Simulation summary

Crystal & Space group & Method & Remark & Mixing energy relative to Co5Ni4Cu3 and Co5Ni4Ag3 in the Cm structure [meV atom⁻¹] \\
\hline
Co5Ni4Cu2Ag & Cm & MACE-MPA-0 (machine-learned potential) & doubtful: the cells may differ in a second way, such as a distortion that only some of them made, so their differences needn't come from the stated change & 25.15 \\